CoFe5O8 [C2/m] by DFT-HSE06 -> calculated band gap 0.80 eV
orthorhombic rubidium silver antimonide (Rb2AgSb) [Cmcm, #63] by DFT-r2SCAN -> calculated band gap 1.51 eV
orthorhombic lead platinum selenide (PbPtSe) [Pca21, #29] by DFT-HSE06 -> calculated band gap 0.00 eV
Sr8Rh5 [Pm-3m] by DFT-r2SCAN -> calculated band gap 0.00 eV